| Compound | Symmetry | Case | Theory | E_vac − E_CBM [eV] |
|---|---|---|---|---|
| CdSnGe2O6 | C2/c | (001) surface, 10.5 Å film | PBEsol | 4.04 |
| BaNiGe | Pnma | (010) surface, 4.2 Å film | HSE06 | 2.10 |
| CrSbSe(001) | P2₁3 | thickness t = 9.4 Å | PBEsol | 4.68 |
| AgS₂Y | - | film with its surfaces parallel to the (001) planes, approximately 12 Å thick, indexed in the unit cell of the ordered structure | HSE06 | 3.21 |
| S₃Sb₂ | P-1 | nanosheet, 2L | LDA | 3.71 |
| AuLaS₂(010) | C2/m | thickness t = 9.2 Å | HSE06 | 3.16 |
| cubic CaZrF6 | Fm-3m | (001) surface, 12.8 Å film | LDA | 3.27 |
| Al₂As₅B₂In(010) | Cm | thickness t = 5.6 Å | BEEF-vdW | 5.05 |